Simulation summary

Q: What does LAK give for Cl_i in an a-HfO2 stack between TiN(001) electrodes with 5.2 O/nm² in excess (at interface 1, 2.3 Å away from the last atomic plane of the electrode, 8.6×10¹³ cm⁻²) (remark: one site in one model; the defect moves or rebonds away from this site; includes a wider rearrangement of the stack; not checked against measurements)?
A: The formation energy at the electrode's Fermi level (against Cl2 molecules) is 0.57 eV.